MACE-MPA-0 (machine-learned potential) run on PtMg2 (space group Fm-3m) finished: volume per atom = 20 Å³ per atom
PET-OMat-S (machine-learned potential) run on rhombohedral NaInPI (space group R3m) finished: enthalpy of formation = -0.6 eV atom⁻¹
DFT-PBEsol run on rhombohedral La2GaAlO6 (space group R-3) finished: ρ = 6.953 g/cc, average nearest-neighbor distance = 2.015 Å, cell length a = 5.438 Å, c lattice constant = 13.16 Å, average of the 6 shortest interatomic distances from the La site = 2.569 Å
DFT (LDA) run on tetragonal Cd5S3Se2 (space group I-4m2) finished: volume per atom = 26 Å³ per atom
r2SCAN+rVV10 run on tetragonal CdPbO2 (space group P4/nmm) (remark: doubtful) finished: mh* (harmonic average over directions) = 1.154 mₑ
DFT-PBEsol run on monoclinic TaNbW2 (space group P2/m), +2% biaxial strain in the (001) plane, other dimensions held finished: density of electronic states g(E) within roughly 0.2 eV on either side of the Fermi level = 0.735 states/eV per atom, strain-induced change in total energy = 21.36 meV per atom, mean biaxial stress (tension positive) = 10.29 GPa
EAM (force field) run on orthorhombic FePtPdNi (space group Pmmm) finished: polycrystalline shear modulus in the Voigt-Reuss-Hill approximation = 52.17 GPa, Young's modulus (Voigt–Reuss–Hill average) = 143.6 GPa, Poisson's ratio (Hill) = 0.377, longitudinal sound velocity vl (polycrystalline) = 4.431 km/s, transverse wave speed cT in a polycrystalline solid = 1.972 km/s, θD from the mean sound velocity = 282.7 K
DFT-PBEsol run on orthorhombic Ag3AuCu2Sn2 (space group Amm2), -0.75% biaxial strain in the (001) plane finished: cell length a = 4.562 Å, lattice constant b = 5.874 Å, c lattice constant = 10.06 Å, ρ = 10.91 g/cc, average nearest-neighbor distance = 2.770 Å, minimum first-shell distance around Cu = 2.656 Å
SevenNet-0 (machine-learned potential) run on tetragonal Sc3Ti2N3O4 (space group I-4m2) (remark: without LO-TO splitting) finished: ω_max(Γ) = 882 cm⁻¹
HSE06@PBE run on GeCN2O (space group P21) finished: theoretical minimum direct band gap = 5.762 eV
RPBE run on HgMnS2 (space group Cm), -2.4% biaxial strain in the (001) plane, other dimensions held finished: maximum local spin moment = 4.379 Bohr magnetons
DFT (LDA) run on wurtzite HgTe, +0.75% biaxial strain in the (11-20) plane finished: εzz (z normal to the (11-20) plane) = -0.803 %